When SrPb2SnTe3S in Pm (+2% strain along the [100] axis, no transverse cell relaxation) is calculated with HLE17, the calculated smallest direct gap is 1.475 eV.